Calculated properties

With DFT-PBEsol, we obtain for rhombohedral ScInN₂ (R3̄m) (-2.25% strain along the [0001] axis, no transverse cell relaxation) an E_strain of 6.848 meV per atom and a uniaxial tensile stress (negative in compression) of -8.316 GPa. Calculations on tetragonal PtCd₂Zn (P4/mmm) (under uniaxial strain of +1% in the [001] direction) with SevenNet-l3i5 (machine-learned potential) yield an E_strain of 0.395 meV per atom and a uniaxial tensile stress (negative in compression) of 0.669 GPa. Calculations on trigonal TiSiC₂ (P3m1) (under uniaxial strain of -2.4% in the [11̄00] direction) with DFT (LDA) (remark: doubtful: it includes the strain energy of another functional's geometry) yield an E_strain of -1.003 meV per atom. Calculations on Li2SrSiO4 (P3121) (+1.12% shear strain between [11-20] and [1-100]) with PET-OMat-S+D3(BJ) (machine-learned potential) yield an E_strain of 0.252 meV per atom and a tangential stress of 0.639 GPa. With EAM (force field), we obtain for tetragonal TiMo₅ (P4/mmm) (under uniaxial strain of -2% in the [100] direction) an E_strain of 6.152 meV per atom and a uniaxial tensile stress (negative in compression) of -6.179 GPa. With DFT (LDA), we obtain for Cd6Se5Te (Cm) (-0.8% biaxial strain in the (100) plane) an E_strain of 0.948 meV per atom and a mean biaxial stress (tension positive) of -0.584 GPa. With SevenNet-0 (machine-learned potential), we obtain for trigonal Zn₂SSe (P3m1) ((0001)-plane biaxial strain: +2%) an E_strain of 6.404 meV per atom and a mean biaxial stress (tension positive) of 2.287 GPa. With DFT (LDA), we obtain for tetragonal InAlP₂ (P4̄m2) (under uniaxial strain of +2.4% in the [001] direction) an E_strain of 2.828 meV per atom and a uniaxial tensile stress (negative in compression) of 1.754 GPa. With DFT-r2SCAN, we obtain for trigonal InGaN₂ (P3m1) ((0001)-plane biaxial strain: -0.75%) an E_strain of 1.613 meV per atom and a mean biaxial stress (tension positive) of -2.386 GPa. Calculations on hexagonal SrCuSb (P6₃/mmc) ((0001)-plane biaxial strain: +1%) with DFT-r2SCAN yield an E_strain of 2.097 meV per atom and a mean biaxial stress (tension positive) of 1.372 GPa. With PET-OMat-S (machine-learned potential), we obtain for antifluorite magnesium plumbide ((001)-plane biaxial strain: +1.5%) an E_strain of 2.416 meV per atom and a mean biaxial stress (tension positive) of 0.956 GPa. With DFT-PBE, we obtain for orthorhombic LiCaAlP₂ (Pmmm) ((001)-plane biaxial strain: -0.75%) (remark: doubtful) an E_strain of -0.412 meV per atom. Calculations on Ba2ZrSnO6 (Fm-3m) (+1.5% uniaxial strain along [111], other dimensions held) with PET-OMAD-S (machine-learned potential) yield an E_strain of 2.586 meV per atom and a uniaxial tensile stress (negative in compression) of 3.812 GPa. With DFT-PBEsol, we obtain for tetragonal perovskite BTO ((100)-plane biaxial strain: -1%) an E_strain of 2.048 meV per atom and a mean biaxial stress (tension positive) of -2.673 GPa. With DFT-PBEsol, we obtain for zinc blende aluminium phosphide (F4̄3m) ((111)-plane biaxial strain: +1%) an E_strain of 2.288 meV per atom and a mean biaxial stress (tension positive) of 1.821 GPa. Calculations on trigonal W₃NbS₄Te₄ (P3m1) ((0001)-plane biaxial strain: -1.2%) with PBE+D3(BJ) yield an E_strain of 4.268 meV per atom and a mean biaxial stress (tension positive) of -2.450 GPa.